Simulation summary

Calculations on the elementary step cyclo[CH(O)CH2CH2CHCHCH]* + O* -> cyclo[CH(O)CH2CHCHCHCH]* + OH* on the Ru(10-15) surface with r²SCAN+rVV10//rev-vdW-DF2 (remark: not checked against measurements) yield a surface reaction energy ΔE, each adsorbate in its own cell of -0.16 eV.